{"compound": "substitutional Se on the Si site at the C54-TiSi2(311)/Si(111) interface", "system": "1.3×10¹⁴ per cm²", "method": "HSE", "remark": "the contact is strongly strained; an idealized interface; the same calculation in r2SCAN failed its lab check", "segregation energy from bulk Si [eV]": -2.16, "energy change on moving the dopant from bulk C54-phase TiSi2 to the interface [eV]": -0.62, "dopant transfer energy from bulk Si to bulk C54-TiSi2 [eV]": -1.54}